Calculated properties

A strontium dopant on a hafnium site adjacent to a scandium dopant on a hafnium site in HfO4Zr [Pc] (polar orthorhombic phase, Hf and Zr in alternate (001) planes, charge -1, atom: Sr with 8 O at 2.34 to 2.92 Å, part of the defect) was studied in r²SCAN, where its net Bader charge on Sr in the ground state equals 1.61 e.